Simulation summary

Calculations on orthorhombic Cd1 S1 Te2 Zn2 in C222 ((001) plane strained biaxially by +2%) with HSE06 yield a largest Zn–ligand distance in the first coordination shell of 2.695 Å and a strain perpendicular to the (001) plane of -1.697 %.

With HSE06, we obtain for Cu4ZnCdGe2S2Se6 in Cm (at 3 GPa) a largest Zn–ligand distance in the first coordination shell of 2.490 Å and a ΔV/V of -4.158 %.

With HSE06, we obtain for monoclinic S1 Se1 Te2 Zn4 in Cm (-0.8% [001] uniaxial strain) a largest Zn–ligand distance in the first coordination shell of 2.651 Å and an average transverse strain of 0.228 %.

With HSE06, we obtain for HgZn4S3Se2 in Imm2 (-2.4% biaxial strain in the (100) plane) a largest Zn–ligand distance in the first coordination shell of 2.444 Å and a strain perpendicular to the (100) plane of 2.025 %.

Calculations on triclinic C12H14N4O6Zn in P-1 (at a pressure of 1 GPa) with r2SCAN+D3(BJ) yield a largest Zn–ligand distance in the first coordination shell of 2.107 Å and a ΔV/V of -5.881 %.

Calculations on ZnWO4 in P2/c (at 20 GPa) with HSE06 yield a largest Zn–ligand distance in the first coordination shell of 2.098 Å and a ΔV/V of -9.504 %.

Calculations on orthorhombic Mg1 S1 Te3 Zn3 in Amm2 (+2% [100] uniaxial strain) with HSE06 yield a largest Zn–ligand distance in the first coordination shell of 2.694 Å and an average transverse strain of -0.566 %.

With r2SCAN, we obtain for orthorhombic Cu2 Ge1 Te4 Zn1 in Ama2 (+0.75% [010] uniaxial strain) a largest Zn–ligand distance in the first coordination shell of 2.661 Å and an average transverse strain of -0.216 %.

With r2SCAN+rVV10, we obtain for C4H10Cl2N10Zn in C2/c (at 4 GPa) a largest Zn–ligand distance in the first coordination shell of 1.975 Å and a ΔV/V of -13.51 %.

Calculations on orthorhombic Ba5 Cd5 Zn1 in Amm2 ((001) plane strained biaxially by +1%) with r2SCAN yield a largest Zn–ligand distance in the first coordination shell of 2.837 Å and a strain perpendicular to the (001) plane of -0.999 %.